With r2SCAN+rVV10 with HSE06 band edges, we obtain for a CuGaSe2(110)/AlInP2(100) [zincblende (110)] stack a valence band offset (CuGaSe2 relative to AlInP2) of 0.29 eV and a conduction band offset (CuGaSe2 relative to AlInP2) of -0.54 eV.
With r2SCAN+rVV10 with dielectric-dependent hybrid r2SCAN band edges, we obtain for a cubic CdSe(110)/InGaSb2(100) [zincblende (110)] stack, coincidence cell 3 (remark: this method missed its lab check) a valence band offset (CdSe relative to InGaSb2) of -1.71 eV and a conduction band offset (CdSe relative to InGaSb2) of -0.01 eV.
With HSE06, we obtain for a SiGe(110)/InGaP2(100) [zincblende (110)] stack, coincidence cell 3 (remark: this method missed its lab check) a valence band offset (SiGe relative to InGaP2) of 0.60 eV and a conduction band offset (SiGe relative to InGaP2) of -0.17 eV.
Calculations on a TeO2(100)/Lu2SiO5(11-1) stack with r2SCAN+rVV10 with HSE06 band edges yield a valence band offset (TeO2 relative to Lu2SiO5) of 0.63 eV and a conduction band offset (TeO2 relative to Lu2SiO5) of -1.76 eV.
With r2SCAN+rVV10 with HSE06 band edges, we obtain for a Ge4As2Te7(0001)/BaTiF6(11-20) stack a valence band offset (Ge4As2Te7 relative to BaTiF6) of 6.04 eV.
Calculations on a ZnSiN2(100)/HfS2(0001) stack with r2SCAN+rVV10 with HSE06 band edges yield a valence band offset (ZnSiN2 relative to HfS2) of -0.31 eV and a conduction band offset (ZnSiN2 relative to HfS2) of 2.72 eV.
Calculations on a trigonal GeO2(10-11)/Ca3BiN(110) stack with r2SCAN+rVV10 with HSE06 band edges yield a valence band offset (GeO2 relative to Ca3BiN) of -3.96 eV and a conduction band offset (GeO2 relative to Ca3BiN) of 0.77 eV.
Calculations on I41/amd TiO2(101) on P-3m1 SrMg2N2(0001) with r2SCAN+rVV10 with HSE06 band edges yield a valence band offset (TiO2 relative to SrMg2N2) of -3.00 eV and a conduction band offset (TiO2 relative to SrMg2N2) of -2.35 eV.
With r2SCAN+rVV10 with HSE06 band edges, we obtain for a BAs(110)/AlAs(110) stack a valence band offset (BAs relative to AlAs) of 0.43 eV and a conduction band offset (BAs relative to AlAs) of 0.21 eV.
Calculations on a Si2CN4(100)/PbSe(110) stack with r2SCAN+rVV10 with HSE06 band edges yield a valence band offset (Si2CN4 relative to PbSe) of -2.02 eV.
With r2SCAN+rVV10 with HSE06 band edges, we obtain for a SiS2(100)/WS2(0001) stack a valence band offset (SiS2 relative to WS2) of -1.49 eV and a conduction band offset (SiS2 relative to WS2) of 0.89 eV.
Calculations on a BeSe(110)/CuGaS2(110) stack with HSE06 yield a valence band offset (BeSe relative to CuGaS2) of -0.43 eV.